Computed values

At the DFT-r2SCAN level, K₂Pt(NO₂)₄Br₂ (space group P2₁/c) shows a B_0 of 19 GPa. At the r²SCAN+rVV10 level, RuOI₂ (space group Immm) shows a Ru 4d PDOS at E_F (states/eV/Ru atom) of 0.17, an O 2p PDOS at E_F (states/eV/O atom) of 0.024 and an I 5p PDOS at E_F (states/eV/I atom) of 0.12. According to DFT-r2SCAN, Pd₄GaBi (space group Pmna) has a formation enthalpy of -0.36 eV atom⁻¹. At the DFT-r2SCAN level, Co₄InSn₆ (space group I4̄2m) shows a Co 3d PDOS at E_F (states/eV/Co atom) of 0.78, an In 5s PDOS at E_F (states/eV/In atom) of 0.19, an In 5p PDOS at E_F (states/eV/In atom) of 0.23, a Sn 5s PDOS at E_F (states/eV/Sn atom) of 0.037 and a Sn 5p PDOS at E_F (states/eV/Sn atom) of 0.18. According to r²SCAN+rVV10, C₂H₁₀AlN (space group P2₁/c) has an E above hull of 267 meV per atom, a cohesive energy E_c of 3.54 eV atom⁻¹ and a ρ of 0.99 g cm⁻³. According to DFT-HSE06, C₄H₆N₄O₈ (space group P1̄) has a calculated direct band gap of 5.26 eV and a calculated band gap including spin-orbit coupling of 5.18 eV. At the r²SCAN+rVV10 level, InZrBr₅ (space group C2/c) shows a Zr quadrupolar coupling magnitude of 63.5 MHz and a highest-frequency Zr NQR line of 18.6 MHz. At the DFT-r2SCAN level, Ca₂La₃Pd₂ (space group C2/m) shows a nearest-neighbour La–Pd distance of 2.99 angstrom and a nearest-neighbour Ca–Pd distance of 3.15 angstrom.